{"formula": "Y2FeCo3B4", "sg": "No. 21", "case": "+3.6% uniaxial strain along [001], other dimensions held", "xc": "PET-OMAD-S (machine-learned potential)", "ΔE vs. the undeformed cell [meV/atom]": 14.67, "uniaxial tensile stress (negative in compression) [GPa]": 11.00}
{"formula": "TiSn3S4Se4", "sg": "Cm", "case": "-3% uniaxial strain along [100]", "xc": "DFT-PBEsol", "ΔE vs. the undeformed cell [meV/atom]": 4.239, "uniaxial tensile stress (negative in compression) [GPa]": -1.787}
{"formula": "In2GaAlN4", "sg": "I-4", "case": "+1.5% biaxial strain in the (001) plane", "xc": "SevenNet-0+D3(BJ) (machine-learned potential)", "ΔE vs. the undeformed cell [meV/atom]": 3.174, "mean in-plane stress σ∥ (positive = tensile) [GPa]": 2.557}
{"formula": "GaAlAsBi", "sg": "No. 25", "case": "-1% uniaxial strain along [001]", "xc": "DFT (r2SCAN)", "ΔE vs. the undeformed cell [meV/atom]": 0.544, "uniaxial tensile stress (negative in compression) [GPa]": -0.611}
{"formula": "gamma-Li3AsO4", "sg": "No. 62", "case": "-0.75% biaxial strain in the (001) plane", "xc": "DFT-PBE", "ΔE vs. the undeformed cell [meV/atom]": 0.702, "mean in-plane stress σ∥ (positive = tensile) [GPa]": -1.045}
{"formula": "HfC", "sg": "No. 186", "case": "-1.5% biaxial strain in the (0001) plane", "xc": "DFT-PBE", "ΔE vs. the undeformed cell [meV/atom]": 3.320, "mean in-plane stress σ∥ (positive = tensile) [GPa]": -2.345}
{"formula": "Ba2Zn3As2O2", "sg": "I4/mmm", "case": "-1.5% biaxial strain in the (100) plane", "xc": "PET-MAD-S 1.6 (machine-learned potential)", "ΔE vs. the undeformed cell [meV/atom]": 3.336, "mean in-plane stress σ∥ (positive = tensile) [GPa]": -1.889}
{"formula": "low cristobalite (SiO2)", "case": "-0.75% biaxial strain in the (001) plane", "xc": "non-SCC DFTB (tight binding)", "ΔE vs. the undeformed cell [meV/atom]": 0.337, "mean in-plane stress σ∥ (positive = tensile) [GPa]": -0.527}
{"formula": "WMoS2Se2", "sg": "No. 156", "case": "-1% uniaxial strain along [11-20]", "xc": "PET-OMAD-S+D3(BJ) (machine-learned potential)", "ΔE vs. the undeformed cell [meV/atom]": 1.217, "uniaxial tensile stress (negative in compression) [GPa]": -2.195}
{"formula": "Cd3Hg2Zn2Te7", "sg": "R3m", "case": "+2.25% biaxial strain in the (0001) plane", "xc": "DFT-PBE", "ΔE vs. the undeformed cell [meV/atom]": 6.698, "mean in-plane stress σ∥ (positive = tensile) [GPa]": 1.419}
{"formula": "Ba2TiSnO6", "sg": "P4/mmm", "case": "-3% biaxial strain in the (110) plane", "xc": "PET-MAD-S 1.6 (machine-learned potential)", "ΔE vs. the undeformed cell [meV/atom]": 28.63, "mean in-plane stress σ∥ (positive = tensile) [GPa]": -12.00}
{"formula": "Sr2TiSnO6", "sg": "No. 87", "case": "+1.6% uniaxial strain along [001]", "xc": "rigid-ion Morse (force field)", "remark": "doubtful", "ΔE vs. the undeformed cell [meV/atom]": 1.880, "uniaxial tensile stress (negative in compression) [GPa]": 2.861}
{"formula": "CdGeN2", "sg": "No. 160", "case": "+2% biaxial strain in the (0001) plane, other dimensions held", "xc": "PET-OMAD-S (machine-learned potential)", "ΔE vs. the undeformed cell [meV/atom]": 8.206, "mean in-plane stress σ∥ (positive = tensile) [GPa]": 4.714}
{"formula": "Ni3Fe", "sg": "No. 166", "case": "-1.2% uniaxial strain along [0001]", "xc": "PET-OMat-S (machine-learned potential)", "ΔE vs. the undeformed cell [meV/atom]": 1.625, "uniaxial tensile stress (negative in compression) [GPa]": -4.007}
{"formula": "In2MnFeO6", "sg": "No. 187", "case": "+1.12% shear strain between [0001] and [1-100]", "xc": "CHGNet 0.3.0 (machine-learned potential)", "ΔE vs. the undeformed cell [meV/atom]": 0.278, "shear stress τ [GPa]": 0.652}
{"formula": "B3 BeSe", "case": "-3.6% uniaxial strain along [111], other dimensions held", "xc": "rSCAN", "ΔE vs. the undeformed cell [meV/atom]": 13.06, "uniaxial tensile stress (negative in compression) [GPa]": -6.866}
{"formula": "ZnGeN2", "sg": "P3m1", "case": "+2.25% biaxial strain in the (0001) plane", "xc": "PET-OMat-S+D3(BJ) (machine-learned potential)", "ΔE vs. the undeformed cell [meV/atom]": 12.06, "mean in-plane stress σ∥ (positive = tensile) [GPa]": 7.022}
{"formula": "W2Mo2S3Se5", "sg": "No. 8", "case": "+1% biaxial strain in the (100) plane", "xc": "PET-OMat-S+D3(BJ) (machine-learned potential)", "ΔE vs. the undeformed cell [meV/atom]": 2.740, "mean in-plane stress σ∥ (positive = tensile) [GPa]": 2.257}
{"formula": "Ga4PAsSb2", "sg": "No. 6", "case": "+2.4% uniaxial strain along [100], other dimensions held", "xc": "DFT-PBE", "ΔE vs. the undeformed cell [meV/atom]": 3.702, "uniaxial tensile stress (negative in compression) [GPa]": 2.030}
{"formula": "AgCuNiSn", "sg": "No. 25", "case": "+3% uniaxial strain along [001]", "xc": "PET-OMat-S (machine-learned potential)", "ΔE vs. the undeformed cell [meV/atom]": 2.761, "uniaxial tensile stress (negative in compression) [GPa]": 1.813}
{"formula": "Sn3C2Ge", "sg": "I-4m2", "case": "+1.5% uniaxial strain along [110]", "xc": "DFT-PBEsol", "ΔE vs. the undeformed cell [meV/atom]": 1.377, "uniaxial tensile stress (negative in compression) [GPa]": 1.532}
{"formula": "HfWO4", "sg": "No. 4", "case": "+4.5% shear strain between [100] and [010]", "xc": "DFT-PBEsol", "ΔE vs. the undeformed cell [meV/atom]": 8.000, "shear stress τ [GPa]": 5.220}
{"formula": "Fe2Co2Ni", "sg": "No. 107", "case": "+2.4% shear strain between [110] and [001]", "xc": "MACE-MPA-0 (machine-learned potential)", "ΔE vs. the undeformed cell [meV/atom]": 2.721, "shear stress τ [GPa]": 3.137}
{"formula": "hollandite-type KIr4O8", "sg": "No. 87", "case": "+2% uniaxial strain along [001]", "xc": "DFT-PBE", "ΔE vs. the undeformed cell [meV/atom]": 5.220, "uniaxial tensile stress (negative in compression) [GPa]": 6.897}
{"formula": "Ga3AlPSb3", "sg": "No. 8", "case": "+3.6% shear strain between [100] and [010]", "xc": "DFT-PBE", "ΔE vs. the undeformed cell [meV/atom]": 2.877, "shear stress τ [GPa]": 0.929}
{"formula": "GaAl5As6", "sg": "Cm", "case": "+1% uniaxial strain along [100]", "xc": "PET-OMAD-S (machine-learned potential)", "ΔE vs. the undeformed cell [meV/atom]": 0.665, "uniaxial tensile stress (negative in compression) [GPa]": 0.946}
{"formula": "SnSiGe2", "sg": "No. 156", "case": "-0.8% biaxial strain in the (0001) plane", "xc": "DFT (LDA)", "ΔE vs. the undeformed cell [meV/atom]": 1.556, "mean in-plane stress σ∥ (positive = tensile) [GPa]": -1.264}
{"formula": "CdZnTe2", "sg": "Pmm2", "case": "+1.5% biaxial strain in the (001) plane", "xc": "PET-MAD-S 1.6 (machine-learned potential)", "ΔE vs. the undeformed cell [meV/atom]": 2.196, "mean in-plane stress σ∥ (positive = tensile) [GPa]": 0.715}
{"formula": "SnWO5", "sg": "Pm", "case": "+1.5% shear strain between [001] and [010]", "xc": "PET-OMAD-S+D3(BJ) (machine-learned potential)", "remark": "doubtful: the cells may differ in a second way, such as a distortion that only some of them made, so their differences needn't come from the stated change", "ΔE vs. the undeformed cell [meV/atom]": -1.185}
{"formula": "AlSbO4", "sg": "No. 152", "case": "+3% biaxial strain in the (0001) plane, other dimensions held", "xc": "PET-OMAD-S (machine-learned potential)", "ΔE vs. the undeformed cell [meV/atom]": 3.627, "mean in-plane stress σ∥ (positive = tensile) [GPa]": 1.212}
{"formula": "ScInAlN3", "sg": "No. 44", "case": "-1.5% uniaxial strain along [100]", "xc": "DFT-PBE", "ΔE vs. the undeformed cell [meV/atom]": 2.997, "uniaxial tensile stress (negative in compression) [GPa]": -5.687}
{"formula": "Cd5ZnS6", "sg": "No. 156", "case": "+1% biaxial strain in the (0001) plane", "xc": "Stillinger-Weber (force field)", "ΔE vs. the undeformed cell [meV/atom]": 2.167, "mean in-plane stress σ∥ (positive = tensile) [GPa]": 1.421}